Simulation summary

We ran r2SCAN+D3(BJ) on Zn2Cd3Se2Te3 (space group R3m) and found that its computed Eg^dir is 0.852 eV.
We ran HSE12 on Bi2Ti4O11 (space group C2/m) (+0.5% uniaxial strain along [010]) and found that its computed Eg^dir is 4.454 eV.